[r2SCAN+U] Sr6Ni5O15 in R32, no. 155: bulk modulus = 117 GPa
[DFT (r2SCAN)] Sc5Si2S3 in Pmmn, no. 59: bulk modulus = 105 GPa
[r2SCAN+rVV10] Rb6SnI8 in R-3, no. 148: bulk modulus = 13 GPa
[DFT (r2SCAN)] TiW2Os in F-43m: bulk modulus = 291 GPa
[DFT (r2SCAN)] Cr3N2 in I4/mmm: bulk modulus = 187 GPa
[DFT (r2SCAN)] MgHfTeO6 in P42nm: bulk modulus = 178 GPa
[DFT (r2SCAN)] ordered Mg0.5Zn0.5Br2 in P21/c, no. 14: bulk modulus = 15 GPa
[DFT (r2SCAN)] BaRhSiH in P4/nmm, no. 129: bulk modulus = 62 GPa